gas-phase reaction SnH3(SiMe3) → SnH3 + SiMe3 | CCSD(T)//PBE0-D3(BJ) | BDE_298 288.3 kJ/mol
an isolated pair of neutral As and Ir atoms, lowest electronic state found, classical scattering by the repulsive part of the potential, by centre-of-mass energy | scalar-relativistic LDA (remark: not checked against measurements) | momentum-transfer cross section at 100 eV 4.59 Å² | momentum-transfer cross section at 300 eV 3.06 Å² | momentum-transfer cross section at 1000 eV 1.74 Å² | momentum-transfer cross section at 3000 eV 0.973 Å²
interstitial O in a stack of amorphous HfO2 between W(110) electrodes with 6.2 more O per nm², 1.3 Å from the electrode's outer plane at interface 1, 8.8×10¹³ per cm² | DFT (r2SCAN) (remark: one site in one model; includes a wider rearrangement of the stack; not checked against measurements) | formation energy at the Fermi energy of the electrode, using the O2 molecule as the chemical potential reference -4.01 eV
polar orthorhombic (Pca2_1) ZrO2, Sn on 3.12% of cation sites, uncompensated O vacancies on 3.12% of O sites, stress-free, one Zr31SnO62 SQS, monodomain, 1 = long axis, 3 = polarization direction with fluorite as the nonpolar reference | DFT (PBEsol) (remark: not checked against measurements) | e33 piezoelectric coefficient -1.76 C/m2 | e31 piezoelectric coefficient -1.74 C/m2 | e32 piezoelectric coefficient -2.12 C/m2 | e15 piezoelectric coefficient -0.35 C/m2 | e24 piezoelectric coefficient 0.77 C/m2
tantalum nitride (TaN) in P-62m, fluorine hopping between interstitial positions, via kick-out of N by F, at the rate-limiting saddle point for 3D diffusion, F coordinated by 4 Ta and 4 N, host N off-lattice | DFT (r2SCAN) | d_min(F-Ta) 2.01 Å | d_min(F-N) 2.25 Å | distance from F to the nearest ideal N lattice site (vacant) 1.10 Å | jump length of F 2.39 Å
w-aluminum nitride, C_N defect, charge +1, spin 1, about C1 symmetry, nucleus: Al with 3 N at 1.84 to 1.87 Å and 1 C at 2.04 Å, 2.04 Å from the atom with the most spin | hybrid DFT (HSE06) (remark: the isotropic part lacks core polarization) | a_iso(²⁷Al) -9.24 MHz | ²⁷Al anisotropic hyperfine constant b (A∥ = a + 2b) 6.52 MHz
α-gallium nitride, O_i defect, total spin moment of 1 μB in the -1 charge state and 0 μB in the -2 charge state, with a metastable structure in the -1 charge state | HSE06 + one-dimensional multiphonon theory (remark: one charge is never the lowest (negative U); the carrier changes its orbital on the way; from an extrapolated curve; other routes probably dominate; depends on where the coupling is taken; such values missed their lab check badly, and real capture can be far faster) | hole capture cross section by direct multiphonon emission at 300 K for the defect in charge state -2 4.6e-19 cm² | hole capture cross section by direct multiphonon emission at 150 K for the defect in charge state -2 1.9e-19 cm² | hole capture cross section by direct multiphonon emission at 450 K for the defect in charge state -2 1.4e-18 cm² | hole trapping coefficient at 300 K via direct multiphonon emission, trap charge state -2 prior to capture 4.6e-12 cm³/s | thermal activation energy of σ_p near 300 K, hole capture by the defect in charge state -2 0.06 eV
slab model of the monoclinic HfO2 (-111) surface (P21/c, free-standing, 5 cation layers), 2 F in place of one O, substitution density 1 per 44 Å² on each surface | one-shot HSE06 on r2SCAN+rVV10 orbitals and geometries (remark: not checked against measurements; the k-mesh can miss a band edge) | mean IE of the two faces 8.19 eV | depth of the conduction band minimum below the vacuum level, averaged over both faces 2.29 eV | calculated band gap E_g (counting any surface states) 5.90 eV
symmetric [1-10] tilt grain boundary on the (112) plane of C11b MoSi2 containing Al in place of Mo, boundary loaded with 1.22 solute atoms per nm² | DFT (r2SCAN) (remark: not checked against measurements) | segregation energy from the same sort of site in bulk MoSi2 (negative if bound) at the most stable site -1.52 eV
C_O near the a-SiO2/a-InGaZnO4 interface (model 2), within non-crystalline InGaZnO4, 6.6 Å from interface no. 1 | hybrid DFT (HSE06) (remark: one site in one model; shallow levels aren't counted; includes a wider rearrangement of the stack) | lowest-formation-energy charge state across the whole amorphous InGaZnO4 band gap 4 e
the gas-phase ion-pair formation e⁻ + ReF2 → ReF⁺ + F⁻ + e⁻ | CCSD(T)//ωB97X-D3(BJ) (remark: not checked against measurements) | E_th (thermochemical, 0 K) 10.23 eV
wurtzite AlN doped with 66.7% Ga on the cation sites, zero pressure, one Ga32Al16N48 SQS | DFT (PBEsol) (remark: the same calculation in r2SCAN+rVV10 missed its lab check) | kt2 (electromechanical coupling) 2.5 %
the gas-phase dissociative electron attachment e⁻ + SiCl2(OSiH3) → SiCl2⁻ + SiH3O | ωB97M-V//ωB97X-D3(BJ) (remark: not checked against measurements) | E_th (thermochemical, 0 K) 2.53 eV
loss of one Cl atom from adsorbed SiCl2CH3 to the Co/Si-terminated CoSi(100) surface, leaving SiClCH3* and Cl* | RPBE//rev-vdW-DF2 (remark: the top lies below the separated reactants or products) | barrier height from the adsorbed reactant to the transition state 0.10 eV
amorphous 3:1:2 indium-gallium-zinc oxide, O atom (bonded to 2 In and 1 Zn; to 3 In and 1 Zn without the defect; 2.50 Å from the defect) at an O vacancy holding one H (charge +1; as H on metal; the missing O was bonded to 3 In; nearest metals In at 2.1 Å, In at 2.2 Å, In at 2.6 Å, Zn at 3.3 Å and Zn at 3.5 Å) | LAK on r2SCAN geometries (remark: such values missed their lab check; a learned potential made the glass) | nuclear quadrupole coupling constant C_Q of ¹⁷O 5.27 MHz
gas-phase reaction SnH2(C2H4) → SnH2 + C2H4 | ωB97M-V//PBE0-D3(BJ) (remark: not checked against measurements) | BDE_298 51.0 kJ/mol | reaction Gibbs free energy at 298 K and 1 bar 11 kJ/mol | reaction Gibbs free energy at 500 K and 1 bar -16 kJ/mol | reaction Gibbs free energy at 700 K and 1 bar -42 kJ/mol